Simulation summary

formula	functional	remark	result
one Cu atom on free-standing monolayer 1H-MoSe2 with one Se vacancy in the upper face	rev-vdW-DF2 on r2SCAN+rVV10 geometries	not checked against measurements	barrier to pass through the sheet from where it lands (from above) 3.48 eV; barrier to pass through the sheet from where it lands (from below) 1.96 eV
lone titanium (Ti) atom on free-standing monolayer h-BN with an isolated B vacancy, lattice stretched 4% in both in-plane directions	RPBE on r2SCAN+rVV10 geometries	not checked against measurements; leaving the opening costs more	barrier to pass through the sheet from where it lands 0.76 eV
single Ni adatom on freestanding graphene with a six-atom vacancy where one complete ring is removed	r2SCAN+rVV10	not checked against measurements; the atom falls into the opening, which then holds it; leaving the opening costs more	barrier to pass through the sheet from where it lands 0.00 eV
one zinc atom on an unsupported 1T-TiS2 monolayer with two sulfur vacancies, one on each side, at the closest possible distance	rev-vdW-DF2 on r2SCAN+rVV10 geometries	not checked against measurements; the empty opening is metastable	barrier to pass through the sheet from where it lands 0.81 eV
Sn single atom on free-standing 1H-phase MoS2 monolayer with one Nb dopant occupying one Mo site	r2SCAN+rVV10	not checked against measurements	barrier to pass through the sheet from where it lands 6.74 eV
one Cd atom on free-standing monolayer 1H-WSe2 with two Se vacancies, one in each face and as close as they can be	r2SCAN+rVV10	not checked against measurements	barrier to pass through the sheet from where it lands 2.77 eV
one K atom on a free-standing 1H-WS2 monolayer with a top-bottom S vacancy pair at the closest possible separation	rev-vdW-DF2 on r2SCAN+rVV10 geometries	not checked against measurements	barrier to pass through the sheet from where it lands 9.07 eV
one Pd atom on free-standing monolayer 1H-MoTe2 with two Te vacancies, one in each face and as close as they can be	RPBE on r2SCAN+rVV10 geometries	not checked against measurements; leaving the opening costs more	barrier to pass through the sheet from where it lands 1.31 eV
Mg adatom on free-standing graphene with a H-passivated six-atom pore (one ring missing), one H on each of the 6 rim atoms	r2SCAN+rVV10	not checked against measurements	barrier to pass through the sheet from where it lands 2.11 eV
one Mo atom on free-standing graphene with a six-atom hole (one ring) whose 6 rim atoms each carry one F	HSE06+rVV10 on r2SCAN+rVV10 geometries	not checked against measurements; a trap on the path costs more to leave; the highest hop lies on one face, not in the crossing	barrier to pass through the sheet from where it lands 1.26 eV
one Sn atom on a free-standing 1H-MoSe2 monolayer with an Se tetravacancy, two adjacent sites vacant in both the top and bottom faces	RPBE on r2SCAN+rVV10 geometries	not checked against measurements; leaving the opening costs more	barrier to pass through the sheet from where it lands 1.53 eV
one Nb atom on a free-standing 1H-WSe2 monolayer with a top-bottom Se vacancy pair at the closest possible separation	HSE06+rVV10 on r2SCAN+rVV10 geometries	not checked against measurements; leaving the opening costs more	barrier to pass through the sheet from where it lands 1.97 eV
Re single atom on free-standing graphene with a V_C defect whose 3 nearest-neighbour atoms are substituted by N	HSE06+rVV10 on r2SCAN+rVV10 geometries	not checked against measurements; a trap on the path costs more to leave; leaving the opening costs more	barrier to pass through the sheet from where it lands 2.58 eV
single Li atom on freestanding pristine monolayer TaS2 in the 1H phase	rev-vdW-DF2	not checked against measurements	barrier to pass through the sheet from where it lands 4.38 eV
isolated Mg atom on defective free-standing ML GaSe (one V_Se, upper face)	RPBE on r2SCAN+rVV10 geometries	not checked against measurements; a trap on the path costs more to leave; from below, a trap on the path costs more to leave; leaving the opening costs more	barrier to pass through the sheet from where it lands (from above) 0.57 eV; barrier to pass through the sheet from where it lands (from below) 0.38 eV
single Ni adatom on free-standing pristine monolayer 1H-WSe2 under 6% biaxial tensile strain	HSE06+rVV10 on r2SCAN+rVV10 geometries	not checked against measurements	barrier to pass through the sheet from where it lands 0.79 eV
one Nb atom on a freestanding ML h-BN membrane with a single B-site vacancy (V_B)	HSE06+rVV10 on r2SCAN+rVV10 geometries	not checked against measurements; assumes that the spin changes freely; leaving the opening costs more	barrier to pass through the sheet from where it lands 1.50 eV
one Nb atom on free-standing pristine monolayer 1T-SnS2	RPBE on r2SCAN+rVV10 geometries	not checked against measurements; may not be converged; a trap on the path costs more to leave; assumes that the spin changes freely	barrier to pass through the sheet from where it lands 1.46 eV
single Ru adatom on free-standing pristine monolayer 1H-WSe2 under 4% biaxial tensile strain	RPBE on r2SCAN+rVV10 geometries	not checked against measurements; a trap on the path costs more to leave	barrier to pass through the sheet from where it lands 0.43 eV
one Nb atom on free-standing graphene with a divacancy whose 4 rim atoms are each terminated by one H	r2SCAN+rVV10	not checked against measurements; a trap on the path costs more to leave; leaving the opening costs more	barrier to pass through the sheet from where it lands 1.14 eV
single Ir adatom on suspended graphene with one C vacancy, biaxially stretched by 4%	r2SCAN+rVV10	not checked against measurements; leaving the opening costs more	barrier to pass through the sheet from where it lands 1.64 eV
isolated Bi atom on defective free-standing ML GaSe (one V_Se, upper face)	rev-vdW-DF2 on r2SCAN+rVV10 geometries	not checked against measurements; may not be converged	barrier to pass through the sheet from where it lands (from above) 2.94 eV; barrier to pass through the sheet from where it lands (from below) 0.52 eV
individual Ti atom on a free-standing 1H-MoS2 membrane with a defect cut from its upper face by removing one Mo and three S atoms bonded to it	r2SCAN+rVV10	not checked against measurements; the atom falls into the opening, which then holds it; a hop in from further out wasn't calculated; leaving the opening costs more	barrier to pass through the sheet from where it lands (from above) 0.00 eV; barrier to pass through the sheet from where it lands (from below) 0.00 eV
one Sr atom on free-standing monolayer h-BN with a six-atom hole (one ring) whose 6 rim atoms each carry one H	HSE06+rVV10 on r2SCAN+rVV10 geometries	not checked against measurements	barrier to pass through the sheet from where it lands 1.82 eV
lone Mo atom on a substrate-free pristine hexagonal bilayer SiO2 membrane	RPBE on r2SCAN+rVV10 geometries	not checked against measurements	barrier to pass through the sheet from where it lands 1.70 eV
one Ir atom on free-standing monolayer 1H-MoS2 with Re in place of one Mo	HSE06+rVV10 on r2SCAN+rVV10 geometries	not checked against measurements	barrier to pass through the sheet from where it lands 2.93 eV
single Hf atom on unsupported graphene with a 5-7-7-5 Stone-Wales defect	rev-vdW-DF2 on r2SCAN+rVV10 geometries	not checked against measurements	barrier to pass through the sheet from where it lands 3.58 eV
one Ru atom on a free-standing 1H-NbS2 monolayer with a top-bottom S vacancy pair at the closest possible separation	rev-vdW-DF2	not checked against measurements; assumes that the spin changes freely	barrier to pass through the sheet from where it lands 1.94 eV
one Zr atom on a free-standing trigonal-prismatic (1H) NbS2 monolayer missing one S atom from its upper face	RPBE on rev-vdW-DF2 geometries	not checked against measurements	barrier to pass through the sheet from where it lands (from above) 1.53 eV; barrier to pass through the sheet from where it lands (from below) 1.88 eV
one zinc atom on an unsupported 1T-PtSe2 monolayer with two selenium vacancies, one on each side, at the closest possible distance	HSE06+rVV10 on r2SCAN+rVV10 geometries	not checked against measurements; leaving the opening costs more	barrier to pass through the sheet from where it lands 0.68 eV
one Al atom on suspended single-layer 1H-MoSe2 with a vacancy cluster of one Mo plus its six nearest-neighbour Se atoms	r2SCAN+rVV10	not checked against measurements; the empty opening is metastable; the atom falls into the opening, which then holds it; leaving the opening costs more	barrier to pass through the sheet from where it lands 0.00 eV
one Au atom on free-standing monolayer 1H-MoS2 with O in place of both S atoms of one column	RPBE on r2SCAN+rVV10 geometries	not checked against measurements	barrier to pass through the sheet from where it lands 6.23 eV